Calculations on an O atom (bonded to 2 In and 2 Zn; 2.61 Å from the defect) at an O vacancy holding one H (charge +1; as H on metal; the missing O was bonded to 1 In and 2 Ga; nearest metals Ga at 1.9 Å, Ga at 2.1 Å, In at 2.3 Å, Zn at 2.8 Å and Zn at 3.1 Å) in glassy InGaZnO$_4$ with r2SCAN meta-GGA (remark: such values missed their lab check; a learned potential made the glass; includes a lasting rearrangement of the glass) yield a quadrupole coupling C_Q of ¹⁷O of -1.97 MHz and a field-gradient asymmetry η of 0.82.